shorted metal-ferroelectric-metal structure of Pca2_1 ZrO2(001) with Mo(110) as top and bottom electrodes, 8 cation planes thick, bcc Mo strained to fit the film, abrupt single-domain model, polarization counted from cubic fluorite, with 1 O added for each outermost cation at its top interface; r²SCAN+rVV10 (remark: not checked against measurements; an energy is sensitive to the k-mesh); net energy change on reversing the polarization from down to up -0.34 J/m2
polar orthorhombic Hf0.5Zr0.5O2(111) thin film (space group Pca2_1) with platinum (111) top and bottom electrodes shorted together, 6 cation planes thick, ordered alloy, fcc Pt strained to fit the film, abrupt single-domain model, polarization counted from cubic fluorite, with W in place of all the outermost cations and 1 O added for each outermost cation at its top interface; LDA on r²SCAN+rVV10 geometries (remark: not checked against measurements; an electrode reconstructed); net energy change on reversing the polarization from down to up 0.08 J/m2
ferroelectric orthorhombic (Pca2_1) Hf0.5Zr0.5O2(001) sandwiched between short-circuited Si-terminated CoSi2(001) electrodes, 8 cation planes thick, ordered alloy, fluorite-type CoSi2 strained to fit the film, abrupt single-domain model, polarization counted from cubic fluorite, with 1/2 N added for each outermost cation at its top interface; PBEsol with a finer k-mesh on r²SCAN+rVV10 geometries (remark: not checked against measurements; the electrode is strained by up to 5.1%); net energy change on reversing the polarization from down to up 0.58 J/m2
TiN/o-Hf0.5Zr0.5O2/TiN stack in short circuit ((001)-oriented Pca2_1 film, Ti-terminated (111) electrodes), 8 cation planes thick, ordered alloy, rock-salt TiN strained to fit the film, abrupt single-domain model, polarization counted from cubic fluorite, with 1/2 O removed and 1/2 N added for each outermost cation at its top interface; PBEsol with a finer k-mesh on r²SCAN+rVV10 geometries (remark: not checked against measurements); net energy change on reversing the polarization from down to up -0.09 J/m2